According to GGA-PBEsol, interstitial H at the Σ5 (310)[001] symmetric tilt grain boundary in θ-CuAl2 (solute coverage of one atom per 0.91 nm²) (remark: not checked against measurements) has a most negative segregation energy from an interstitial site in bulk CuAl2 (negative if segregation is favoured) of 0.00 eV.